When NiIn₂GeO₆ in R3 is calculated with r2SCAN+U shifted to the HSE06 gap, the direct absorption onset at α = 1 μm⁻¹ is 3.88 eV, the calculated blueshift of the absorption onset from the bandgap is 0.65 eV, the direct absorption onset at α = 10 μm⁻¹ is 4.73 eV, the direct contribution to the absorption coefficient at 589 nm is 0.00 per μm and the theoretical maximum power conversion efficiency of a 0.5 μm thick solar cell from direct absorption is 0.5 %.

When MgSn(BO3)2 in R-3 is calculated with r2SCAN shifted to the HSE06 gap, the direct absorption onset at α = 1 μm⁻¹ is 5.95 eV, the calculated blueshift of the absorption onset from the bandgap is 0.11 eV, the direct absorption onset at α = 10 μm⁻¹ is 6.93 eV, the direct contribution to the absorption coefficient at 589 nm is 0.00 per μm and the theoretical maximum power conversion efficiency of a 0.5 μm thick solar cell from direct absorption is 0.0 %.